Computed values

compound & symmetry & case & method & remark & result \\
\hline
amorphous InGaZnO4 (cooled at 3 K/ps) & - & O atom (bonded to 2 In and 1 Ga; 3.76 Å from the defect) at an O vacancy with one H 2.2 Å away (charge -1; as H on metal; the missing O was bonded to 2 Ga and 1 Zn; the metals nearest to the vacant site are Ga at 1.6 Å, Ga at 1.6 Å, Zn at 2.1 Å, Ga at 3.2 Å and Zn at 3.4 Å) & LAK on r2SCAN geometries & such values missed their lab check; a learned potential made the glass; metals trap two of the electrons, and in HSE06 such forms are almost never as stable as charge +1 & C_Q(¹⁷O) 4.99 MHz \\
(101)-oriented alpha-cristobalite SiO$_{2}$ with 4.9 Q3 Si-OH surface sites per nm² & - & band of the antisymmetric C-H stretch of CH2 bonded to C and Mo (mixed with the antisymmetric C-H stretch of CH3 bonded to C; one mode per cell) at the reacting site after the step O-MoCl4* + AlEt3 → O-MoEtCl3* + AlEt2Cl (earlier: MoCl5 binds at O-H and loses Cl as HCl), lateral cell size 1.6 nm² & GGA-PBEsol & another conformer than in r2SCAN+rVV10; the product may have lower forms & ⟨d⟩ of the stretching bonds 1.104 Å \\
c-[C(CH$_{2}$CH$_{3}$)(O)CHCCHCH]* + O* → c-[C(CH$_{2}$CH$_{3}$)(O)CHCCCH]* + OH* on Ir(100) & - & - & harmonic transition-state theory on r2SCAN+rVV10//rev-vdW-DF2 & the same calculation in rev-vdW-DF2 missed its lab check on barriers & log10 k$_{fwd}$ (s⁻¹ per site, unit coverages) at 200 °C 1.1; log10 k$_{fwd}$ (s⁻¹ per site, unit coverages) at 300 °C 3.2; log10 k$_{fwd}$ (s⁻¹ per site, unit coverages) at 400 °C 4.7; log10 of the reverse rate constant in s⁻¹ at 300 °C, per site at unit coverages 1.9 \\
amorphous Ga-Zn oxide (Ga:Zn = 2:1) & - & Zn atom (with a share of the trapped electrons; neighbours O at 1.95, 1.98 and 2.03 Å; nearest metal Zn at 2.45 Å; 2.58 Å from the defect) at interstitial H (charge -1; as a hydroxyl; nearest metals Zn at 2.3 Å, Ga at 2.4 Å, Ga at 2.5 Å, Zn at 2.6 Å and Ga at 3.3 Å) & r²SCAN & a learned potential made the glass; it may ionize in a larger cell; metals trap two of the electrons & additional s electron count in the atom's sphere compared with its defect-free value 0.06 \\
hydroxylated hexagonal La$_{2}$O$_{3}$(0001) surface with 10.0 OH/nm² & - & band of the O-H stretch of hydrogen-bonded OH bonded to Hf and two La (one mode per cell) at the reacting site after the step O-H* + HfCl4 → O-HfCl3* + HCl, lateral cell size 1.2 nm² & GGA-PBEsol & not checked against measurements; one of several forms of this termination; the product may have lower forms; rough, from few k-points & IR intensity per cell summed over both in-plane directions 2300 km/mol \\
B4 ZnO & - & $\mathrm{Sn_{Zn}}$–$\mathrm{Si_{Zn}}$, charge +2, Cs symmetry, local vibrational mode: the 3rd highest of 6 & r²SCAN & its lab check passed, but had no case like this & isotopic shift Δν in the harmonic approximation (³⁰Si relative to ²⁸Si at the Si atom of the defect) -11.6 cm-1 \\
the aqueous cleavage of the Si-Si bond of Si(SiH3)F2-SiH3 (a cluster model of silicon) by OH⁻ & - & no further explicit waters, etchant at 1 mol/L, associative path & ωB97M-V/C-PCM//B3LYP-D4 & this method missed its lab check; with so few waters the barrier may be far off & maximum Gibbs energy rise from the reactants or any minimum to a later transition state at 25 °C 31.2 kJ/mol; log10 of the pseudo-first-order Eyring rate constant per bond in s⁻¹ at 25 °C and 1 mol/L etchant 7.3 \\
Ta$_{2}$N & P-3m1 & free-standing 0.71 nm thick (10-10) film, 8-atomic-layer slab with two Ta-terminated surfaces, each cleaved 0.89 Å above the underlying Ta layer & PBEsol + non-self-consistent spin-orbit coupling on rescaled r2SCAN geometries & functionals differ widely on its moments & density of states at the Fermi level 0.730 states/(eV atom) \\